AgBO2 (silver metaborate) (Cc), Mg substitutional on B (MgB) by the study of a defect (r2SCAN, against HSE06's band edges) => defect's formation energy in mid-gap, under the growth that favours it 1.08 eV, defect's formation energy in mid-gap on its cheapest site, under the growth that favours it 1.08 eV
MoB3 (molybdenum triboride) (R-3m), (11-23) surface plane by PBEsol => surface energy 2.99 J/m²
(103)-oriented AgH2Pd2 surface (I4/mmm) by RPBE => adsorption energy of H by RPBE 0.22 eV
(0001)-oriented HfRe2 surface (P63/mmc) by RPA, on RPBE's structures => adsorption energy of CO in the RPA -2.04 eV
Sc2ZrTe4 (C2/m) by r²SCAN => elongation of the equilibrium shape 1.02, flatness of the equilibrium shape 2.43, share of the equilibrium shape on its main form of face 55 %, mean surface energy of the equilibrium shape 0.39 J/m², formation energy of a 5 nm particle -1.192 eV per atom, sphericity of the equilibrium shape 0.77
CsO8ScW2 (P-3m1) by HSE06 => net moment 0.00 μB per atom
AsBi24Ga7O48 (Cm) by r2SCANh => volume 15.7 Å³ per atom
Ge2Mn2Th (I4/mmm) by r²SCAN => volume 18.9 Å³ per atom
(10-1)-oriented Al3Cr4InMg4S16 surface (P2/m) by r²SCAN => surface energy 1.01 J/m²
(100)-oriented orthorhombic praseodymium scandate surface by r²SCAN => surface energy 1.34 J/m²
(001)-oriented Au6Cu5 surface (Immm) by r²SCAN => surface energy 1.19 J/m²
(102)-oriented AgAlCd2Te4 surface (I-42m), slab: large by the study of adsorption in HSE06+D4 (starting from r2SCAN+rVV10's structures) => adsorption energy of CO by HSE06+D4 -0.65 eV